Simulation summary

Q: What does LDA give for hexagonal hafnium diboride(11-20) surface (thickness t = 4.7 Å) (remark: doubtful: it includes the strain energy of another functional's geometry)?
A: The surface formation energy is 4.0 J m⁻².

Q: What does PBEsol give for α-quartz beryllium fluoride(0001) surface (thickness t = 5.2 Å)?
A: The surface formation energy is 0.9 J m⁻².

Q: What does PET-OMat-S (machine-learned potential) give for the (001) surface of WAl12 (Im-3) (3.8 Å film)?
A: The surface formation energy is 1.2 J m⁻².

Q: What does PET-OMat-S (machine-learned potential) give for In4GaP5(100) surface (Imm2) (thickness t = 4.1 Å)?
A: The surface formation energy is 0.5 J m⁻².

Task: estimate the PBE result for the (111) surface of AuGa2 (Fm-3m) (7.2 Å film).
Answer: surface formation energy 0.6 J m⁻²

Q: What does r2SCAN give for InGaSb2(100) surface (Pmn21) (thickness t = 6.7 Å)?
A: The surface formation energy is 0.5 J m⁻².

Task: estimate the PBEsol result for the (11-20) surface of Pt2NiCuAl5 (P3m1) (8.1 Å film).
Answer: surface formation energy 1.5 J m⁻²

Q: What does PBEsol give for orthorhombic zinc germanium nitride(100) surface (Pna21) (thickness t = 5.5 Å)?
A: The surface formation energy is 1.6 J m⁻².

Q: What does r2SCAN give for Hf3Co2Ge3(001) surface (Cmcm) (thickness t = 13.2 Å) (remark: doubtful: it includes the strain energy of another functional's geometry)?
A: The surface formation energy is 1.8 J m⁻².

Task: estimate the PBEsol result for Ni3Al4(001) surface (C2/m) (thickness t = 13.6 Å).
Answer: surface formation energy 1.6 J m⁻²

Task: estimate the PET-MAD-S 1.6 (machine-learned potential) result for rock salt lead sulfide(001) surface (thickness t = 8.8 Å).
Answer: surface formation energy 0.3 J m⁻²

Q: What does r2SCAN give for the (001) surface of AuBe (P213) (4.7 Å film)?
A: The surface formation energy is 1.0 J m⁻².

Q: What does PBEsol give for C14 SrMg2(10-10) surface (thickness t = 16.7 Å)?
A: The surface formation energy is 0.6 J m⁻².

Task: estimate the PBEsol result for the (001) surface of rock-salt ScS (Fm-3m) (10.3 Å film).
Answer: surface formation energy 0.6 J m⁻²

Task: estimate the PBE result for the (010) surface of NbW3 (Cmmm) (9.0 Å film) (remark: doubtful: it includes the strain energy of another functional's geometry).
Answer: surface formation energy 3.0 J m⁻²

Q: What does MACE-MPA-0 (machine-learned potential) give for AgCuAl2(11-20) surface (R3m) (thickness t = 5.8 Å)?
A: The surface formation energy is 0.9 J m⁻².

Task: estimate the PBEsol result for alpha-iron(111) surface (thickness t = 4.0 Å).
Answer: surface formation energy 3.1 J m⁻²
Measurements on Fe (α (bcc), Im-3m) find a mean surface energy of 2.2 J/m².

Task: estimate the r2SCAN result for TiMo2Si6(001) surface (C222) (thickness t = 6.5 Å).
Answer: surface formation energy 2.2 J m⁻²

Q: What does WC give for LiCuO2(100) surface (C2/m) (thickness t = 5.0 Å)?
A: The surface formation energy is 0.4 J m⁻².

Q: What does r2SCAN give for the (110) surface of zinc-blende TiC (F-43m) (6.7 Å film) (remark: doubtful: it includes the strain energy of another functional's geometry)?
A: The surface formation energy is 2.1 J m⁻².
In experiments on TiC (Fm-3m), the mean surface energy is 1.19 J/m² (polycrystal).

Q: What does PBE give for CdGePAs(11-20) surface (R3m) (thickness t = 8.2 Å) (remark: doubtful: it includes the strain energy of another functional's geometry)?
A: The surface formation energy is 0.4 J m⁻².

Task: estimate the r2SCAN result for hexagonal cadmium telluride(11-20) surface (thickness t = 11.5 Å).
Answer: surface formation energy 0.2 J m⁻²

Task: estimate the PET-OMAD-S (machine-learned potential) result for the (11-20) surface of Ga3AlAs4 (P3m1) (8.0 Å film).
Answer: surface formation energy 0.6 J m⁻²

Q: What does LDA give for NiAs-type SnCu(10-10) surface (thickness t = 7.1 Å) (remark: doubtful: it includes the strain energy of another functional's geometry)?
A: The surface formation energy is 1.0 J m⁻².